Simulation summary

Formula  Symmetry  Method  Volume [Å³/atom]
TiTa3V2N6  R32  r²SCAN+SOC  9.8